Computed values

orthorhombic Na2LiZr3Rh3Sn3 [Imm2, orthorhombic] by SG4 => formation energy per atom -0.6 eV per atom